Computed values

When Be on C's site in 4H-SiC (P63mc) (on the quasi-cubic site of C, net spin 1 μB at charge -1 and 0 μB at charge -2) is calculated with DD-r2SCAN + one-dimensional multiphonon theory with HSE06 coupling (remark: the same atoms are lower as another defect; such values missed their lab check badly, and real capture can be far faster), the direct multiphonon capture cross-section at 300 K (electron capture at charge -1) is 1.9e-21 cm².

When the recoil ejection of Br from the surface of initially bare Cu(111), then modified (added Br: 6.1 per nm²) (kick along the outward normal to the Br atom, which has 3 Br-Cu bonds to the surface and is outermost, 0.66 nm² cell at 0 K) is calculated with r2SCAN+rVV10 on r2SCAN geometries (remark: the same calculation in r2SCAN missed its lab check on differences between elements' cohesive energies), the frozen-atom removal energy (to take neutral Br far away with every atom frozen) is 3.48 eV.

When the vapor-phase elimination of atomic I from GeFI2 to give GeFI is calculated with PBE0-D3(BJ)//ωB97X-D3(BJ) (remark: not checked against measurements), the bond dissociation energy at 0 K is 1.00 eV.

When a lone Nb atom on otherwise adsorbate-free θ-TaN(0001) with Ta as the outermost layer is calculated with transition-state theory on RPBE with rev-vdW-DF2's prefactor (remark: the same calculation in r2SCAN+rVV10 missed its lab check on barriers; only a scale, as the barrier is under 3 kT), the rate per path of hopping in the easiest direction (250 °C) is 1e+11 s⁻¹ and the rate per path of hopping in the easiest direction (400 °C) is 1.9e+11 s⁻¹.

When the gas-phase DEA pathway from P(SiH3)2 to the fragment anion SiH3⁻ and its neutral counterpart P(SiH3) is calculated with r2SCAN-D4//ωB97X-D3(BJ) (remark: not checked against measurements), the thermochemical threshold energy at 0 K is 1.55 eV.

We ran LAK on r2SCAN geometries on an O atom (bonded to 1 Ga and 2 Zn; 2.89 Å from the defect) at interstitial H (charge -1; as H on metal; nearest metals Ga at 1.6 Å, Zn at 2.4 Å, Ga at 3.0 Å, Ga at 3.2 Å and Zn at 3.3 Å) in amorphous Ga-Zn oxide (Ga:Zn = 1:1) (remark: such values missed their lab check; a learned potential made the glass; usually not the lowest form at this charge) and found that its quadrupole coupling C_Q of ¹⁷O is 2.33 MHz.

We ran ωB97M-V//r2SCAN+rVV10 on the ligand transfer F* + Si(CH3)4 → CH3* + SiF(CH3)3, which hands CH3 to a top Hf atom (originally bonded to 5 F and 1 O) on amorphous HfO2 with 6.7 F per nm² (1.19 nm² cell) (remark: not checked against measurements; one patch of a glass that a learned potential made; the surface is metastable, as it has a lower form) and found that its adsorption energy before reaction (negative if bound) is -0.71 eV, its reaction energy (from the separated reactants to the separated products) is 0.63 eV, its reaction energy (from the separated reactants to the adsorbed products, before desorption) is 0.12 eV and its desorption energy of the gaseous product is 0.51 eV.

When MgPt5As (P4/mmm) (r2SCAN structure) is calculated with DFT-PBEsol, the ballistic conductance per area (across the (001) plane) is 0.443 ×10¹⁵ S/m², the ballistic conductance per area (across the (100) plane) is 0.459 ×10¹⁵ S/m², the ballistic conductance per area (across the (110) plane) is 0.471 ×10¹⁵ S/m², the ballistic conductance per area (across the (101) plane) is 0.466 ×10¹⁵ S/m² and the ballistic conductance per area (across the (111) plane) is 0.473 ×10¹⁵ S/m².

When AlI adsorbed on Al-terminated θ-CuAl2(001) is calculated with optB88-vdW//rev-vdW-DF2 (remark: the same calculation in rev-vdW-DF2 missed its lab check), the adsorption energy (negative if bound) is -1.86 eV and the formation energy (against Al(s), HI(g) and H2(g)) is -1.54 eV.

When an O atom (bonded to 2 In, 1 Ga and 1 Zn; 3.70 Å from the defect) at an O vacancy (charge 0; the missing O was bonded to 2 In and 1 Ga; nearest metals In at 2.4 Å, In at 2.5 Å, Ga at 3.1 Å, Ga at 3.4 Å and In at 3.5 Å) in InGaZnO4 (amorphous, low density, 5.24 g/cm³) is calculated with LAK on r2SCAN geometries (remark: such values missed their lab check; a learned potential made the glass), the quadrupole coupling C_Q of ¹⁷O is -3.94 MHz.

We ran r2SCAN+rVV10 on the reaction C2H5* → C2H5(g) (desorption of a radical) at a surface Al atom on otherwise H-covered AlN(0001) (H on three top atoms in four, a neighbouring Al bears H, 1.00 nm² cell) (remark: not checked against measurements) and found that its desorption energy is 3.68 eV.

When the aqueous conversion of [Pb(SO4)(H2O)3] (distorted seesaw, singlet, ligand bound by 1 sulfuryl O) to [Pb(SO4)(H2O)2] (trigonal pyramidal, singlet, ligand bound by 1 sulfuryl O) (balanced by liquid water; ligand, in any protonation state: sulfate) is calculated with PBE0-D3(BJ)/SMD//B3LYP-D4 with no outer waters (remark: not checked against measurements), the standard Gibbs energy change at 25 °C is -5.8 kJ/mol.

When adsorbed RuCl2 + adsorbed H → adsorbed RuCl + adsorbed HCl on Ru/Si-terminated CsCl-type RuSi(110) is calculated with RPBE//rev-vdW-DF2, the activation barrier from the separately adsorbed reactants is 1.52 eV.

When Cu at the coincidence-lattice interface between Rh(111) and Si-terminated 3C-SiC(111) (substituting at the most open Rh lattice site, areal density one solute per 0.75 nm², 4:3 cell matching, rotation angle 30°, SiC in-plane strains of 0.7% and 0.7%) is calculated with DFT-r2SCAN (remark: not checked against measurements; an idealized interface, with no sites tried inside the SiC), the segregation energy from a substitutional site in bulk Rh (negative if bound) is -0.08 eV.

We ran DFT (LDA) on polar orthorhombic (Pca21) ZrO2 with Si on 6.25% of the cation sites (stress-free, one quasi-random Zr30Si2O64 cell) (remark: not checked against measurements; uncertain, as one strain is very soft) and found that its Hill bulk modulus is 203 GPa and its Hill shear modulus is 82 GPa.

When the reaction SiH2Cl* → SiH2* + Cl* (decomposition of an adsorbed fragment; the group's Cl moves to a surface Si atom that is three or more bonds from its site, and its Si atom bonds to a surface Si atom that is bonded to its site) at two neighbouring rebonded atoms at a step's foot (Si-SiH2Cl and Si-Cl) on otherwise clean Si(001)-(2×1) with rebonded SB step edges (slab model with a 4.73 nm² lateral cell) is calculated with RPBE//r2SCAN+rVV10 (remark: not checked against measurements; a bare dimer is flat rather than buckled in some state; its electronic state is in doubt; the steps were kept buckled, though a level form with spins is lower in some methods), the reaction energy is -0.16 eV and the reaction energy (to the product, at the best site found) is -0.09 eV.